First-principles data

[HISS] Rh4Cu(110) slab (space group I4/m), d_slab = 4.2 Å: near-Fermi-level density of states (DOS, window half-width ≈ 0.2 eV) = 0.868 states/eV per atom
[PBEsol] Fe3PtNi2, (110) film, about 7 Å thick (on the ordered crystal's own axes): near-Fermi-level density of states (DOS, window half-width ≈ 0.2 eV) = 1.040 states/eV per atom, spin polarization near the Fermi level = -63.83 %, maximum spin magnetic moment on a single atom = 2.997 Bohr magnetons